Computed values

r2SCAN gives a neutral vacant oxygen site (site 3 of 5) in PbBAsO5 (space group P31) (simulation box of 24 atoms) an avg. 1NN radial relaxation around the defect (+ outward, − inward) of -0.195 angstrom and a maximum change in position of a host atom of 0.351 angstrom. LDA predicts that a (110) slab of HfZrMoIr (space group F-43m) (9.2 Å thick) has a work function φ of 4.09 eV.